First-principles data

With rSCAN, we obtain for a two-dimensional crystal of AlB₃N₄ an IP of 5.86 eV.
With GGA-PBEsol, we obtain for the Te_S defect in a sheet of WS₂ (1 out of 24) (remark: doubtful) an IP of 5.75 eV.
Calculations on the (11-20) surface plane of In₂NP (P3m1) (film thickness 9.5 Å) with GGA-PBE yield an IP of 4.96 eV.
Calculations on a two-dimensional crystal of CuGaBr₄ (P2/m) (2L) with r²SCAN yield an IP of 5.32 eV.
Calculations on the (110) surface plane of ordered PbS₀.₅Se₀.₅ (P4mm) (film thickness 18.4 Å) with GGA-PBEsol yield an IP of 4.42 eV.
Calculations on a two-dimensional crystal of ordered GaTe₀.₅Se₀.₅ (P3m1) (1 monolayer) with PBEsol+D3(BJ) (remark: doubtful) yield an IP of 5.30 eV.
With LDA, we obtain for a two-dimensional crystal of SnPtS₄ (P2/m) (2L) an IP of 6.27 eV.
With PBE+D3, we obtain for the (100) surface plane of CdSnO₃ (C2/m) (film thickness 17.4 Å) an IP of 6.85 eV.
Calculations on a two-dimensional crystal of Si₂Ge₂H (chlorine replacing the outermost hydrogen) with LDA yield an IP of 6.04 eV.
With PW91, we obtain for the (010) surface plane of GeSe₂ (Fdd2) (film thickness 10.1 Å) an IP of 5.88 eV.
Calculations on the (11-20) surface plane of ordered Mg₀.₈Cd₀.₂Se (R3m) (film thickness 4.3 Å) with AM05 yield an IP of 6.18 eV.
Calculations on a two-dimensional crystal of SnSO₄ (Pnma) (1 monolayer) with r²SCAN+rVV10 yield an IP of 8.48 eV.
With r²SCAN, we obtain for the (110) surface plane of zinc blende AlAs (F-43m) (film thickness 14.1 Å) an IP of 5.61 eV. Experiment gives AlAs (F-43m) an ionisation energy of 6 eV.
Calculations on the (010) surface of MgCd2HgSe4 (Cm) (4.3 Å film) with HSE06@PBE yield an IP of 6.33 eV.
With GGA-PBE, we obtain for the (100) surface plane of ordered Hf₀.₅Ti₀.₅O₂ (I-4m2) (film thickness 3.9 Å) an IP of 7.16 eV.
Calculations on the (11-20) surface plane of ordered In₀.₂Ga₀.₈As (R3m) (film thickness 4.1 Å) with GGA-PBEsol yield an IP of 5.22 eV.
Calculations on a two-dimensional crystal of ordered PtSTe₀.₂₅Se₀.₇₅ with r²SCAN (remark: doubtful) yield an IP of 6.58 eV.
Calculations on a two-dimensional crystal of CdI2-type MgI₂ (2L) with r²SCAN+D3(BJ) yield an IP of 6.72 eV.
With LDA, we obtain for the (010) surface plane of sinoite (Si₂N₂O) (film thickness 5.5 Å) an IP of 6.65 eV.
Calculations on a two-dimensional crystal of AsP (C2) (1 monolayer) with PBE+rVV10L yield an IP of 4.57 eV.
Calculations on the (11-20) surface plane of ordered In₀.₈Al₀.₂P₀.₈As₀.₂ (R3m) (film thickness 8.3 Å) with GGA-PBEsol yield an IP of 5.29 eV.
Calculations on the (0001) surface plane of InGaO₃ (R-3) (film thickness 14.3 Å) with GGA-PBE yield an IP of 6.10 eV.
Calculations on a two-dimensional crystal of Ge₂PBr with HSE06@PBE yield an IP of 5.74 eV.
With GGA-PBEsol, we obtain for the (11-20) surface plane of SrZn₂Sb₂ (P-3m1) (film thickness 9.0 Å) an IP of 3.79 eV.